DFT results

* InGaZnO₄ with an amorphous structure, O atom (bonded to 2 In, 1 Ga and 1 Zn; 2.79 Å from the defect) at an O vacancy holding one H (charge -1; as H on metal; the missing O was bonded to 1 In, 2 Ga and 1 Zn; nearest metals Ga at 1.8 Å, Ga at 2.1 Å, In at 2.3 Å, Zn at 2.4 Å and In at 3.7 Å): LAK on r²SCAN geometries (remark: such values missed their lab check; a learned potential made the glass; metals trap two of the electrons, and in HSE06 such forms are almost never as stable as charge +1) quadrupole coupling C_Q of ¹⁷O 2.50 MHz
* a-In–Ga–Zn–O with cation ratio In:Ga:Zn = 1:3:6, O atom (bonded to 1 In, 1 Ga and 2 Zn; 2.95 Å from the defect) at interstitial H (charge -1; as H on metal; nearest metals Ga at 1.6 Å, Zn at 2.0 Å, Zn at 2.1 Å, Zn at 3.2 Å and Zn at 3.3 Å): r2SCAN (remark: such values missed their lab check; a learned potential made the glass; usually not the lowest form at this charge) quadrupole coupling C_Q of ¹⁷O -3.32 MHz, field-gradient asymmetry η 0.74
* a-In–Ga–Zn–O with cation ratio In:Ga:Zn = 2:1:2, O atom (bonded to 1 In and 3 Zn; 3.83 Å from the defect) at interstitial H (charge -1; as H on metal; nearest metals In at 1.8 Å, Zn at 1.8 Å, In at 3.0 Å, Zn at 3.1 Å and Zn at 3.2 Å): r2SCAN (remark: such values missed their lab check; a learned potential made the glass; usually not the lowest form at this charge; the sign means little, as η is near 1) quadrupole coupling C_Q of ¹⁷O -3.36 MHz, field-gradient asymmetry η 0.96
* a-In–Ga–Zn–O with cation ratio In:Ga:Zn = 3:2:1, O atom (bonded to 3 In and 1 Zn at 1.91 to 2.33 Å), no defects, quench #2: r2SCAN (remark: such values missed their lab check; a learned potential made the glass) quadrupole coupling C_Q of ¹⁷O -1.95 MHz, field-gradient asymmetry η 0.76
* amorphous Ga-Zn oxide (Ga:Zn = 2:1), O atom (bonded to 2 Ga and 1 Zn; 3.94 Å from the defect) at an O vacancy (charge 0; the missing O was bonded to 2 Ga and 1 Zn; nearest metals Ga at 1.5 Å, Ga at 1.7 Å, Zn at 2.2 Å, Ga at 3.2 Å and Ga at 3.3 Å): HSE06 on r²SCAN geometries (remark: such values missed their lab check; a learned potential made the glass) quadrupole coupling C_Q of ¹⁷O 5.16 MHz
* a-In–Ga–Zn–O with cation ratio In:Ga:Zn = 5:1:6, O atom (bonded to 3 In and 1 Ga; to 2 In and 1 Ga without the defect; 3.07 Å from the defect) at an O vacancy holding one H (charge +1; as H on metal; the missing O was bonded to 1 In, 1 Ga and 1 Zn; nearest metals Zn at 1.8 Å, Ga at 2.0 Å, In at 2.7 Å, Zn at 3.3 Å and Zn at 3.4 Å): LAK on r²SCAN geometries (remark: such values missed their lab check; a learned potential made the glass) quadrupole coupling C_Q of ¹⁷O -3.95 MHz
* amorphous oxide of In and Zn in the atomic ratio 1:5, O atom (bonded to 1 In and 3 Zn; 3.61 Å from the defect) at an O vacancy holding two H (charge +2; as one H on metal and a hydroxyl; the missing O was bonded to 1 In and 3 Zn; nearest metals Zn at 1.9 Å, Zn at 2.2 Å, In at 2.3 Å, Zn at 2.8 Å and Zn at 3.1 Å): r2SCAN (remark: such values missed their lab check; a learned potential made the glass; the sign means little, as η is near 1) quadrupole coupling C_Q of ¹⁷O -1.14 MHz, field-gradient asymmetry η 0.91
* a-In–Ga–Zn–O with cation ratio In:Ga:Zn = 2:1:1, O atom (bonded to 1 In and 4 Zn at 2.00 to 2.42 Å), no defects, quench #4: LAK on r²SCAN geometries (remark: such values missed their lab check; a learned potential made the glass) quadrupole coupling C_Q of ¹⁷O 1.59 MHz
* a-In–Ga–Zn–O with cation ratio In:Ga:Zn = 3:1:1, O atom (bonded to 2 In and 1 Ga at 1.85 to 2.19 Å), no defects, quench #2: HSE06 on r²SCAN geometries (remark: such values missed their lab check; a learned potential made the glass) quadrupole coupling C_Q of ¹⁷O 5.68 MHz
* amorphous In-Ga-Zn oxide (In:Ga:Zn = 1:1:2), O atom (bonded to 2 In, 1 Ga and 1 Zn at 1.89 to 2.36 Å), defect-free, quenched sample 1: LAK on r²SCAN geometries (remark: such values missed their lab check; a learned potential made the glass) quadrupole coupling C_Q of ¹⁷O 3.69 MHz
* a-In–Ga–Zn–O with cation ratio In:Ga:Zn = 2:1:3, O atom (bonded to 1 In and 3 Zn at 1.92 to 2.27 Å), no defects, quench #1: LAK on r²SCAN geometries (remark: such values missed their lab check; a learned potential made the glass) quadrupole coupling C_Q of ¹⁷O -1.51 MHz
* a-In–Ga–Zn–O with cation ratio In:Ga:Zn = 1:3:2, O atom (bonded to 3 Ga at 1.88 to 1.96 Å), no defects, quench #4: r²SCAN with semicore states (remark: such values missed their lab check; a learned potential made the glass) quadrupole coupling C_Q of ¹⁷O 4.59 MHz
* amorphous In-Ga-Zn oxide (In:Ga:Zn = 4:2:3), O atom (bonded to 1 In and 2 Ga; 3.05 Å from the defect) at an O vacancy (charge 0; the missing O was bonded to 2 In and 2 Zn; nearest metals In at 1.7 Å, In at 2.2 Å, Zn at 2.2 Å, Zn at 2.6 Å and In at 3.4 Å): LAK on r²SCAN geometries (remark: such values missed their lab check; a learned potential made the glass) quadrupole coupling C_Q of ¹⁷O 5.25 MHz
* amorphous oxide of Ga and Zn in the atomic ratio 1:1, O atom (bonded to 3 Zn; 2.51 Å from the defect) at an O vacancy holding one H (charge -1; as H on metal; the missing O was bonded to 1 Ga and 3 Zn; nearest metals Ga at 1.5 Å, Zn at 1.7 Å, Zn at 1.8 Å, Zn at 2.0 Å and Ga at 3.3 Å): LAK on r²SCAN geometries (remark: such values missed their lab check; a learned potential made the glass; metals trap two of the electrons, and in HSE06 such forms are almost never as stable as charge +1) quadrupole coupling C_Q of ¹⁷O 3.82 MHz
* amorphous oxide of In and Ga in the atomic ratio 1:1, O atom (bonded to 4 In; to 3 In without the defect; 3.02 Å from the defect) at an O vacancy holding one H (charge -1; as H on metal; the missing O was bonded to 3 In and 1 Ga; nearest metals Ga at 1.7 Å, In at 1.8 Å, In at 2.5 Å, Ga at 3.6 Å and Ga at 3.7 Å): r2SCAN (remark: such values missed their lab check; a learned potential made the glass; metals trap two of the electrons, and in HSE06 such forms are almost never as stable as charge +1) quadrupole coupling C_Q of ¹⁷O -3.29 MHz, field-gradient asymmetry η 0.49
* amorphous In-Ga-Zn oxide (In:Ga:Zn = 4:1:1), O atom (bonded to 3 In and 1 Zn; 3.77 Å from the defect) at interstitial H (charge -1; as a hydroxyl; nearest metals In at 2.6 Å, In at 2.6 Å, Zn at 2.7 Å, In at 2.8 Å and In at 2.8 Å): r2SCAN (remark: such values missed their lab check; a learned potential made the glass; metals trap two of the electrons, and in HSE06 such forms are almost never as stable as charge +1) quadrupole coupling C_Q of ¹⁷O 2.68 MHz, field-gradient asymmetry η 0.20
* amorphous oxide of In and Zn in the atomic ratio 1:3, O atom (of a hydroxyl; neighbours Zn at 1.96 Å (which has 4 O), In at 2.13 Å (6 O); H at 0.966 Å; 0.97 Å from the defect) at interstitial H (charge -1; as a hydroxyl; nearest metals Zn at 2.4 Å, In at 2.5 Å, Zn at 2.6 Å, In at 2.6 Å and Zn at 2.8 Å): LAK on r²SCAN geometries (remark: such values missed their lab check; a learned potential made the glass; metals trap two of the electrons, and in HSE06 such forms are almost never as stable as charge +1; includes a lasting rearrangement of the glass) quadrupole coupling C_Q of ¹⁷O -6.72 MHz, field-gradient asymmetry η 0.69
* amorphous oxide of In and Ga in the atomic ratio 2:1, O atom (bonded to 3 In and 1 Ga; 3.94 Å from the defect) at an O vacancy holding one H (charge -1; as H on metal; the missing O was bonded to 2 In and 1 Ga; nearest metals In at 1.4 Å, In at 1.9 Å, Ga at 2.2 Å, In at 3.4 Å and In at 3.4 Å): r2SCAN (remark: such values missed their lab check; a learned potential made the glass; metals trap two of the electrons, and in HSE06 such forms are almost never as stable as charge +1) quadrupole coupling C_Q of ¹⁷O -1.93 MHz, field-gradient asymmetry η 0.72
* amorphous oxide of In and Zn in the atomic ratio 1:2, O atom (bonded to 1 In and 3 Zn; 3.15 Å from the defect) at an O vacancy (charge +2; the missing O was bonded to 1 In and 3 Zn; nearest metals In at 2.3 Å, Zn at 2.4 Å, Zn at 2.5 Å, Zn at 2.7 Å and Zn at 3.3 Å): LAK on r²SCAN geometries (remark: such values missed their lab check; a learned potential made the glass) quadrupole coupling C_Q of ¹⁷O -1.82 MHz
* a-In–Ga–Zn–O with cation ratio In:Ga:Zn = 1:1:4, O atom (bonded to 3 Zn; to 1 In and 3 Zn without the defect; 1.59 Å from the defect) at interstitial H (charge -1; as a hydroxyl; nearest metals In at 2.5 Å, Zn at 2.7 Å, Zn at 2.7 Å, Zn at 2.7 Å and Zn at 2.7 Å): LAK on r²SCAN geometries (remark: such values missed their lab check; a learned potential made the glass; metals trap two of the electrons, and in HSE06 such forms are almost never as stable as charge +1; includes a lasting rearrangement of the glass) quadrupole coupling C_Q of ¹⁷O 2.70 MHz
* amorphous oxide of In and Ga in the atomic ratio 1:2, O atom (bonded to 1 In and 2 Ga; 3.88 Å from the defect) at an O vacancy (charge +2; the missing O was bonded to 2 In and 1 Ga; nearest metals Ga at 2.1 Å, In at 2.4 Å, In at 2.7 Å, Ga at 3.0 Å and Ga at 3.4 Å): r2SCAN (remark: such values missed their lab check; a learned potential made the glass) quadrupole coupling C_Q of ¹⁷O -5.81 MHz, field-gradient asymmetry η 0.82
* a-In–Ga–Zn–O with cation ratio In:Ga:Zn = 10:1:1, O atom (bonded to 3 In; 3.90 Å from the defect) at interstitial H (charge -1; as H on metal; nearest metals In at 1.9 Å, In at 1.9 Å, In at 2.4 Å, Zn at 2.7 Å and In at 3.0 Å): LAK on r²SCAN geometries (remark: such values missed their lab check; a learned potential made the glass; usually not the lowest form at this charge; the sign means little, as η is near 1) quadrupole coupling C_Q of ¹⁷O 2.43 MHz
* a-In–Ga–Zn–O with cation ratio In:Ga:Zn = 3:1:2, O atom (bonded to 2 In and 2 Zn at 1.90 to 2.18 Å), no defects, quench #6: HSE06 on r²SCAN geometries (remark: such values missed their lab check; a learned potential made the glass; the sign means little, as η is near 1) quadrupole coupling C_Q of ¹⁷O -2.32 MHz
* amorphous oxide of In and Ga in the atomic ratio 3:1, O atom (bonded to 1 In and 2 Ga; 2.98 Å from the defect) at an O vacancy (charge +2; the missing O was bonded to 1 In and 2 Ga; nearest metals Ga at 2.1 Å, In at 2.3 Å, Ga at 2.8 Å, In at 3.4 Å and Ga at 3.4 Å): LAK on r²SCAN geometries (remark: such values missed their lab check; a learned potential made the glass; includes a lasting rearrangement of the glass) quadrupole coupling C_Q of ¹⁷O 3.26 MHz